DFT results

1. a-As₂Se₃, reaction Se-Se + HCl → Se-Cl + H-Se of one molecule with one Se-Se bond, at one 2.35 Å bond picked as typical, with the attacked Se bonded to 1 Se and 1 As, and the leaving Se to 1 Se and 1 As at an angle of 103° to the bond, in the product: r²SCAN+rVV10 (remark: a learned potential made the glass) distance of the leaving Se from the Se under attack 3.39 Å, Se···Cl separation of the attacked centre and the guest molecule's Cl 2.21 Å, distance between the Cl of the molecule and the transferred H 2.82 Å, d(Se_leaving–H_transferred) 1.48 Å